Computed values

Formula, Space group, Case, Method, Remark, Result
reaction Ni(iPr-dad)2* → Ni(CH3CH(CH3)NCHCNCH(CH3)CH3)(iPr-dad)* + H* on Si-terminated NiSi2(111), -, "iPr-dad: 1,4-diisopropyl-1,4-diazabutadiene", rev-vdW-DF2, -, "C-H bond length in the transition state (breaking bond) 1.60 Å; rigid-slab imaginary frequency at the first-order saddle point, given as a positive number 1068 cm-1; total net Bader charge of the adsorbed species in the TS geometry -0.42 e; ZPVE correction to the forward barrier height -0.18 eV"
"otherwise clean Si(001)-2×1, with one Ge atom in the nearest like top site that isn't bonded to the site", -, "reaction SiH2* → SiH* + H* (decomposition of an adsorbed fragment; the group's H moves to a surface Si atom that is bonded to its site) bridging neighbouring atoms of two dimers in one row (Si and Si), 2.36 nm² cell", RPBE//r²SCAN+rVV10, not checked against measurements; the reference surface relaxed to a lower form, reaction energy ΔE 0.00 eV; ΔE_r (product at best site found) -0.43 eV
InAl7N8, Cm, "Mo on In's site, an ordered alloy", DD-RSH-CAM, -, max. stable charge state q 3 e; q_min (lowest stable charge state) -1 e
"silanol-terminated SiO2(101) in the α-cristobalite structure, α_OH = 4.9 OH/nm² (single silanols only)", -, "reaction O-H* + SiMe2(NMe2)2 → O-SiMe(NMe2)2* + CH4 (first ligand exchange), cell cross-section 1.63 nm² parallel to the surface", r²SCAN+rVV10, -, Si-O bond length of the newly formed bond in the product 1.65 Å
rearranged F-containing amorphous Al2O3 after adsorption of 3.6 HF/nm², -, simulation cell with a 1.11 nm² cross-section parallel to the surface, r²SCAN+rVV10, "a rebuilt layer, which a real surface needn't reach; one patch of a glass that a learned potential made", "q_Al from Bader analysis before modification, averaged over surface Al that will bond to 2 added F 2.59 e; ⟨q_Bader⟩ after modification, surface Al coordinated by 2 added F 2.62 e; pre-modification mean length of intact back-bonds to F and O at surface Al sites that receive 2 added F 1.833 Å; mean bond length of the unbroken Al–F and Al–O backbonds after surface modification (surface Al bound to 2 of the added F atoms) 1.778 Å"
gas-phase reaction Si(tBu)F3 → SiF3 + tBu, -, -, PBE0-D3(BJ), -, bond dissociation energy at 298 K (as an enthalpy) 360.2 kJ/mol; ΔS_rxn at 298 K and 1 bar 203 J/(mol K)
"Mo native oxide, modeled as a-MoO3 with 4.1 OH/nm²", -, "reaction Si(nPr)(OMe)3 → Si(nPr)(OMe)2* + OMe* (Si(nPr)(OMe)3 = trimethoxy(propyl)silane), cell footprint 1.46 nm²", ωB97M-V//r²SCAN+rVV10, "r2SCAN+rVV10 missed its lab check on barriers; from a constrained structure, not a true saddle; one patch of a glass that a learned potential made", surface reaction barrier starting from the adsorbed state 0.77 eV; saddle-point energy relative to the isolated reactants -0.27 eV
"PCl3/Rh(111), clean surface", -, "coverage 1.01 per nm², reacted: split into P (on Rh) and 3 × Cl (on Rh), 3 P-Cl bonds opened", r²SCAN+rVV10, this method missed its lab check; other products may be lower, "energy of reactive adsorption from the gas phase, negative for exothermic adsorption -6.15 eV"
gas-phase reaction GaH2(NMe2) → GaH2 + NMe2, -, -, a collision-limit estimate on PBE0-D3(BJ), not checked against measurements, log₁₀ of the upper-bound high-pressure-limit rate coefficient in s⁻¹ at 200 °C -16.6; log₁₀ of the upper-bound high-pressure-limit rate coefficient in s⁻¹ at 300 °C -10.4; log₁₀ of the upper-bound high-pressure-limit rate coefficient in s⁻¹ at 400 °C -6.1
α-Ge, -, "Li interstitial defect (Li_i), +1 charge state, 1 × 10²⁰ defects per cm³, excluding phonon scattering by free carriers", PBEsol (partly with r²SCAN force constants) + T-matrix and Boltzmann transport, the same calculation in r2SCAN missed its lab check on dopants that give free carriers; the host's gap nearly or wholly closes in this functional, reduction in lattice thermal conductivity at 300 K 9.3 %; defect-induced thermal resistivity at 300 K 2.0 m K/kW
subsurface O interstitial in NiSi(111) (Ni/Si termination), -, "axes b < a < c, the most weakly bound atom of an adsorbed layer of 5.2 O atoms/nm² (4 per cell), with the others left on the surface, most stable site 2.15 to 4.3 Å deep", rev-vdW-DF2, "the layer reconstructs the surface, and other reconstructions may be lower", lowest of three vibrational eigenfrequencies with only the O atom free to move 360 cm-1; second lowest of the three O normal-mode frequencies in a rigid host 417 cm-1; highest of the three vibrational frequencies of O (host atoms fixed) 539 cm-1
the gas-phase ion-pair formation e⁻ + MgCl(OMe) → MgCl⁻ + OCH3⁺ (rearranged) + e⁻, -, -, CCSD(T)//ωB97X-D3(BJ), not checked against measurements, thermodynamic threshold energy at 0 K 9.71 eV
reaction Mo(CH2CHCH2)Cp(CO)2* → Mo(cyclo[CCHCHCHCH])(CH2CHCH2)(CO)2* + H* on Mo(110) precovered with 11.4 H per nm², -, 1.75 nm² of surface per periodic cell, r²SCAN+rVV10//rev-vdW-DF2, the same calculation in rev-vdW-DF2 missed its lab check on clean surfaces' barriers, "transition-state level on the energy profile, with the gas-phase reactant as zero -1.93 eV; change in transition-state energy from the clean surface, with both energies relative to the gas 2.72 eV"
Mg/Hf co-substituted wurtzite AlN with cation-site fractions of 16.7% Mg and 16.7% Hf, -, "(0001) film, ε_xx = ε_yy = +1%, single SQS cell (Al32Mg8Hf8N48)", r2SCAN, not checked against measurements, ε_⊥(0) relative to c at fixed strain 9.06; static k value along c at fixed strain 12.53
second transition state in the aqueous cleavage of the Si-N bond of Si(NHSiH3)F2-NHSiH3 (a cluster model of silicon nitride) by water, -, "3 further explicit waters, in pure water, associative path; at this point: H transfer", B3LYP-D4/C-PCM, -, internuclear distance of the scissile Si–N bond to the leaving group 1.745 Å; modulus of the imaginary frequency ω_i 221 cm-1
TiAl3, "I4/mmm, No. 139", "substrate-free layer, 0.64 nm thick, parallel to the (001) plane, D022 structure, 3 atomic layers, both faces Al-terminated", r2SCAN, this method missed its lab check on elements' work functions, work function Φ 4.29 eV